DFT results

When Sc(NO3)3·5H2O (P-1) is calculated with r2SCAN+rVV10, the enthalpy of formation is -1.07 eV/atom. When C14H16O4Se (C2/c) is calculated with r2SCAN+rVV10, the enthalpy of formation is -0.25 eV/atom. When K2CuNiO4 (Fdd2) is calculated with r2SCAN+U, the enthalpy of formation is -1.07 eV/atom. When Mg3NpN4 (I4/mmm) is calculated with r2SCAN, the enthalpy of formation is -1.25 eV/atom. When BaSn2VF8 (P-1) is calculated with r2SCAN+U, the enthalpy of formation is -2.97 eV/atom. When RbNdSiSe4 (P2_1/m) is calculated with r2SCAN+rVV10, the enthalpy of formation is -1.46 eV/atom. We ran r2SCAN+rVV10 on C8H6N2 (P2_12_12_1) and found that its enthalpy of formation is 0.05 eV/atom. We ran r2SCAN on Nb2Pd8Ge (Immm) and found that its enthalpy of formation is -0.39 eV/atom.